compound & space group & system & theory & remark & isotropic ¹¹⁹Sn hyperfine coupling a [MHz] & axial ¹¹⁹Sn hyperfine coupling b (A∥ = a + 2b) [MHz] \\
\hline
rutile tin dioxide & - & Zn$_{\mathrm{Sn}}$-Sb$_{\mathrm{Sn}}$, charge 0, spin 1/2, about Cs symmetry, nucleus: Sn with 6 O at 2.01 to 2.08 Å, 4.69 Å from the atom with the most spin & DD-PBE0 on HSE06 geometries & the isotropic part lacks core polarization & 15.7 & 0.35 \\
α-quartz silica & - & Sn$_{\mathrm{Si}}$-Ge$_{\mathrm{Si}}$, charge -1, spin 1/2, about C1 symmetry, nucleus: Sn with 4 O at 1.97 to 2.08 Å, part of the defect and with the most spin & DD-PBE0 on HSE06 geometries & a lower, rearranged state exists; the isotropic part lacks core polarization & -13269 & -195 \\
cubic gallium arsenide & - & Sn$_{\mathrm{Ga}}$-O$_{\mathrm{As}}$, charge +1, spin 1/2, about C3v symmetry, nucleus: Sn with 3 As at 2.61 Å and 1 O at 2.97 Å, part of the defect and with the most spin & hybrid DFT (HSE06) & this charge is never the stable one; the isotropic part lacks core polarization & -4758 & -329 \\
bixbyite indium oxide & Ia$\bar{3}$, #206 & Sn$_{\mathrm{In}}$-Mg$_{\mathrm{In}}$, charge +1, spin 1/2, on the In site with 6 O at a mean 2.18 Å and the In site with 6 O at a mean 2.19 Å, about C1 symmetry, nucleus: Sn with 6 O at 2.06 to 2.10 Å, part of the defect, 5.13 Å from the atom with the most spin & DD-PBE0 on HSE06 geometries & the isotropic part lacks core polarization & 3.60 & -0.27 \\